Calculated properties

Calculations on trigonal ZrNbTiN₃ (No. 164) with PBEsol yield a bulk elastic modulus of 295 GPa.